First-principles data

| Compound | Space group | Functional | Result |
|---|---|---|---|
| BaOs2As2 | I4/mmm | DFT-PBEsol | density 10.58 g/cm³; states at Fermi level 0.45 per eV per atom |
| PdSbPo | P2_13 | DFT-r2SCAN | density 9.57 g/cm³; energy above competing phases 8 meV/atom; cohesive energy 3.23 eV/atom; states at Fermi level 0.42 per eV per atom |
| NaCaSb | P63/mmc | DFT-r2SCAN | density 3.62 g/cm³; cohesive energy 2.85 eV/atom |
| NbP3O10 | P1 | DFT-r2SCAN | density 2.94 g/cm³; cohesive energy 5.60 eV/atom |